Crystal  Symmetry  Functional  Elastic constant C44 [GPa]  Elastic constant C55 [GPa]  Elastic constant C66 [GPa]  Elastic constant C15 [GPa]  Elastic constant C25 [GPa]  Elastic constant C35 [GPa]
Fe2TeSe3  Pm  DFT-r2SCAN  31.7  35.9  30.8  0.9  -4.4  -5.7